Formula, Symmetry, Case, Method, Surface energy [J/m2]
MnCu5(001) slab, "P2/m, #10", slab thickness = 19.0 Å, SevenNet-0 (machine-learned potential), 1.02
Ca2N (dicalcium nitride), "R-3m, #166", "(11-20) facet, slab thickness = 9.0 Å", MACE-MPA-0 (machine-learned potential), 0.82